Calculated properties

1. Ru₃Fe [I4/mmm, no. 139]: BEEF-vdW DOS near EF (about ±0.4 eV) 1.258 states/eV per atom, maximum site-projected spin moment 2.280 Bohr magnetons, E_MCA (positive: easy axis, negative: easy plane) 0.069 meV/atom, MCA energy density (+ easy axis, − easy plane) 0.825 MJ/m³, orbital contribution to the magnetic moment of the most magnetic element 0.065 Bohr magnetons
2. ordered Zn₀.₄Cd₀.₆S₀.₆Se₀.₄ [R3m, no. 160]: r2SCAN meta-GGA volume 24 Å^3/atom
3. Mo₂W₅Nb [P4/mmm, no. 123]: HISS DOS near EF (about ±0.4 eV) 0.287 states/eV per atom
4. MoWY₂Si₂C [Cm, no. 8], +2% axial strain in the [001] direction: r2SCAN meta-GGA cell length a 11.17 angstrom, length of lattice vector b 3.792 angstrom, unit-cell parameter c 7.274 angstrom, ρ 7.035 g cm⁻³, mean nearest-neighbour distance 2.303 angstrom, shortest C nearest-neighbour distance 1.997 angstrom
5. BeO₂ [Pa3̄, no. 205]: HSE06 hybrid DFT calculated band gap Eg 6.8 eV
6. C₁₀H₆Ga₂F₄N₄ [C2/m, no. 12]: rVV10 (remark: without LO-TO splitting) top zone-centre optical mode 3310 1/cm
7. GaMnAg₂Se₄ [Fmm2, no. 42]: GGA-PBEsol ρ 5.665 g cm⁻³, mean nearest-neighbour distance 2.465 angstrom
8. BiAs₃Te₆ [P2₁/m, no. 11]: GLLB-SC calculated lowest direct bandgap 0.854 eV
9. PbSn₂MgTe₄ [P2/m, no. 10]: HSE06 hybrid DFT volume 31 Å^3/atom
10. Al₃Te₂Se₂ [C2/m, no. 12]: WC calculated band gap Eg 0.0 eV
11. Sr2In6Sn [P-3m1]: DFT-LDA calculated band gap Eg 0.0 eV
12. Ni₂AgAsO₆ [R3, no. 146], AFM stacking of FM (101̄1) layers: r2SCAN meta-GGA maximum site-projected spin moment 1.639 Bohr magnetons, total energy relative to the FM-initialised calculation 5.76 meV per Ni atom